First-principles data

compound, space group, system, functional, remark, energy of formation [eV]
rubidium beryllium borate fluoride, No. 167, "neutral Va_Rb, μ_Rb at the Rb-rich limit", r²SCAN, -, 6.9
zinc tungsten oxide, No. 15, "neutral Va_Zn, μ_Zn at the Zn-rich limit", r²SCAN+rVV10, -, 6.8
strontium magnesium nickel fluoride (SrMgNiF6), No. 163, "neutral Va_Mg, μ_Mg at the Mg-rich limit", r²SCAN+U, -, 11.1
BaTa2O6, P-31m, "neutral Ba vacancy, Ba-rich", r²SCAN, -, 11.9
Hg3Te2Cl2, No. 199, "neutral Va_Cl, μ_Cl at the Cl-rich limit", r²SCAN+rVV10, -, 2.5
B2 CoTi, -, "neutral Va_Co, μ_Co at the Co-rich limit", r²SCAN, -, 2.0
Y2MgSe4, Fd-3m, "neutral Y vacancy, Y-rich", r²SCAN+rVV10, -, 9.0
Cd4ZnS5, R3m, "neutral Zn vacancy, Zn-rich", r²SCAN, -, 4.0
zirconium titanium oxide (Zr5Ti7O24), No. 7, "neutral Va_Ti, 2a site (0.47, 0.08, 0.49), Ti-rich conditions", r²SCAN, -, 13.8
Cr3GaN, P-4m2, "neutral N vacancy, N-rich", r²SCAN, -, 2.4
magnesium cadmium zinc oxide (Mg14CdZnO16), No. 123, "neutral Va_Mg, 4l Wyckoff site, x = 0.26, y = 0, z = 0, magnesium-rich", r²SCAN, -, 6.7
intermetallic Ba2Pd2Al3, No. 12, "neutral Va_Ba, μ_Ba at the Ba-rich limit", r²SCAN, -, 1.3
tantalum nickel nitride (Ta4Ni2N), No. 227, "neutral Va_Ni, μ_Ni at the Ni-rich limit", r²SCAN, -, 1.9
lanthanum yttriate, No. 73, "neutral Va_O, 16f site at (0.13, 0.1, 0.85), O-rich conditions", r²SCAN, -, 6.8
Y2(CN2)3, C2/m, "neutral Y vacancy, Y-rich", r²SCAN, -, 11.2
manganese germanide (Mn2Ge), No. 194, "neutral Va_Ge, μ_Ge at the Ge-rich limit", r²SCAN, ends as Mn on Ge's site beside a vacancy of Mn, 1.0
ZrPtGa, P-62c, "neutral Zr vacancy, Zr-rich", r²SCAN, -, 3.7
SrTiP2O8, No. 15, "neutral Va_O, 8f site at (0.05, 0.28, 0.1), O-rich conditions", r²SCAN, -, 4.5
BaAu3Ge, P4/nmm, "neutral Au vacancy, site 4e at 0 0 0.5, Au-rich", r²SCAN, -, 0.2
calcium pyrovanadate, No. 2, "neutral Va_V, 2i, frac. coords. 0.22 0.95 0.34, μ_V at the V-rich limit", r²SCAN, -, 11.4
intermetallic SrAu2In2, No. 62, "neutral Va_Au, 4c site (0.41, 0.25, 0.48), under Au-rich conditions", r²SCAN, -, 1.0
gallium aluminum antimonide (GaAl3Sb4), No. 215, "neutral Va_Al, μ_Al at the Al-rich limit", r²SCAN+rVV10, -, 3.0
Rb6Si10O23, No. 38, "neutral Va_Rb, Wyck. 4d, frac. coords [0, 0.12, 0.64], Rb-rich regime", r²SCAN, -, 5.1
silver beryllium tin selenide (Ag2BeSnSe4), No. 82, "neutral Va_Ag, 2a site (0, 0, 0), Ag-rich conditions", r²SCAN+rVV10, -, 0.7